Computed values

Cd2Zn4SSe5 in Cm, No. 8, mercury dopant on a zinc site (Hg_Zn) (site 4 of 4), 1-in-12 replacement
functional: r2SCAN meta-GGA
lattice parameter along the a axis: 13.59 Å
unit-cell edge length b: 4.093 Å
c: 11.67 Å
average distance from the dopant site to its 4 nearest neighbors: 2.643 Å
relative change in mean atomic volume: 1.478 %

Sr2RhPd3In4 in C222, No. 21, mercury dopant on an indium site (Hg_In) (site 2 of 3), 1-in-12 replacement
functional: MACE-MPA-0 (machine-learned potential)
ΔE_sub: 0.39 eV

Fe2IrCo5 in I4/mmm, No. 139, neutral cobalt on the iron site (Co_Fe), supercell of 32 atoms
functional: r2SCAN meta-GGA
DOS near EF (about ±0.4 eV): 0.712 states/eV per atom
spin polarisation in the vicinity of the Fermi level: -64.29 %
total magnetization of the cell: 63.91 μ_B
largest local spin magnetic moment μ_spin: 3.014 μ_B

Ti6CuGa2 in P-62m, No. 189, neutral vacant titanium site (Vac_Ti) (12-fold site), relative to the pure elements, supercell of 27 atoms
functional: r2SCAN meta-GGA
formation energy: 2.46 eV

AsP3 in Pm, sheet, 4 layers
functional: DFT-LDA
remark: doubtful: the cells may differ in a second way, such as a distortion that only some of them made, so their differences needn't come from the stated change
computed bandgap energy: 0.00 eV

Mg8Hf3ZrPb4 in I4/mmm, No. 139
functional: HSE06 hybrid DFT
DOS near EF (about ±0.4 eV): 0.389 states/eV per atom
ΔE_mix vs. P4/mmm Mg2HfPb and P4/mmm Mg2ZrPb: -0.916 meV per atom

RhCo8 in I4/mmm, (100) surface, 3.7 Å film
functional: HSE06 hybrid DFT
vacuum work function: 4.11 eV

Ta3In in Pm-3n, No. 223, neutral vacant tantalum site (Vac_Ta), supercell of 32 atoms
functional: HSE06 hybrid DFT
DOS near EF (about ±0.4 eV): 0.870 states/eV per atom

KCuTe, slab cut parallel to the (11-20) plane, slab thickness of about 11 Å, surface indexed in the ordered cell
functional: vdW-DF-cx
EA: 2.77 eV

TiTaMnIr, (110) film, about 9 Å thick, with Pd for the outermost Ir
functional: r2SCAN meta-GGA
DOS near EF (about ±0.2 eV): 0.584 states/eV per atom

TaCo2Al in Fm-3m, No. 225, bismuth dopant on a tantalum site (Bi_Ta), 1-in-8 replacement
functional: DFT-LDA
remark: doubtful: it includes the strain energy of another functional's geometry
ΔE_sub: 2.59 eV

Nb3WV2C6 in Pm, No. 6, zirconium dopant on a niobium site (Zr_Nb) (site 3 of 3), 1-in-6 replacement
functional: HSE06 hybrid DFT
DOS near EF (about ±0.4 eV): 0.290 states/eV per atom